| Crystal | Symmetry | System | Theory | Remark | Result |
|---|---|---|---|---|---|
| Sr5PbS6 | P-31m | - | GAM | - | conduction-band effective mass 1.16 m_0 |
| MgScIr4 | F-43m | - | DFT-LDA | - | minimum optical phonon frequency ω_min at the Γ point (imaginary modes negative) -41.38 cm^-1 |
| Be2Zn3S3Te2 | R3m | +1.8% shear strain between [0001] and [1-100] | r2SCAN+SOC | - | conduction-band effective mass 0.23 m_0 |
| Mo2Mn | I4/mmm | on the lattice of Nb2Mn | TPSS | - | calculated electronic band gap 0.00 eV |
| VRhCoIr | Pmmm | +1.6% biaxial strain in the (001) plane | DFT (PBEsol) | - | D(E) averaged from about 0.2 eV below to about 0.2 eV above EF 0.674 states/eV per atom; average band velocity magnitude at EF 3.876 10⁵ m/s; strain energy Es 10.13 meV atom⁻¹; mean in-plane stress (negative in compression) 7.814 GPa |
| YRuIr | Imma | - | r2SCAN meta-GGA | - | formation energy per atom -0.63 eV/atom |
| ordered MnSe0.5Te0.5 | Pmmn | +3% biaxial strain in the (001) plane, other dimensions held | r2SCAN meta-GGA | not the ground state | average nearest-neighbor distance 2.814 Å; shortest Mn–neighbor distance in the first coordination shell 2.759 Å; longest Mn bond length in the first coordination shell 3.009 Å |
| Ta2Nb7 | C2/m | - | HSE06 hybrid DFT | - | D(E) averaged from about 0.2 eV below to about 0.2 eV above EF 1.143 states/eV per atom |
| La2Rh3Al | R-3m | - | MACE-MPA-0 (machine-learned potential) | - | G_Hill 37.91 GPa; Hill-averaged Young's modulus 102.1 GPa; elastic tensor component C11 168.7 GPa; elastic tensor component C12 63.72 GPa; elastic tensor component C13 81.16 GPa; elastic tensor component C33 220.5 GPa |
| Ta4Pd4AgAu3 | C2 | - | WC | doubtful: it includes the strain energy of another functional's geometry | formation energy per atom -0.27 eV/atom |
| PbIn2O4 | R-3m | - | r2SCAN+rVV10 | - | cell volume per atom 16.0 Å³ per atom |
| C3H6N8O6 | P-1 | at 1 GPa | DFT-LDA | doubtful | hole effective mass mh* harmonically averaged over directions 4.757 m_0 |
| Ba3Pd2Cd2 | Immm | - | PET-OMat-S (machine-learned potential) | - | incompressibility 27 GPa |
| Ca2PH | P4/nmm | - | PET-OMat-S (machine-learned potential) | - | cell volume per atom 19.1 Å³ per atom |
| MnPd6In | I4mm | - | EV93 | - | D(E) averaged from about 0.4 eV below to about 0.4 eV above EF 0.731 states/eV per atom; electron spin polarization in an energy window around EF 3.00 %; max. atomic spin moment ms 3.963 Bohr magnetons |
| CsLuCdSe3 | Cmcm | on the lattice of CsLuCdTe3 | DFT (PBEsol) | - | calculated electronic band gap 1.83 eV |